Computed values

formula	symmetry	case	theory	result
WSc6Sb2(10-10) surface	P-62m	13.1-Å-thick slab	r²SCAN	surface energy σ 1.0 J m⁻²
Sn2PbS2Se	P21	point defect Se_S[0], 24-atom simulation cell, with respect to the elemental phases	SevenNet-l3i5 (machine-learned potential)	energy of formation 0.0 eV